Simulation summary

DFT (r2SCAN) run on rhombohedral V2AlC (vanadium aluminium carbide) [R3m] finished: ρλ product along the least favorable axis = 34.5 ×10⁻¹⁶ Ω m²
DFT (r2SCAN) run on tetragonal BIn2Ir4Mg2 [I4/mmm] finished: ρλ product along the least favorable axis = 17.4 ×10⁻¹⁶ Ω m²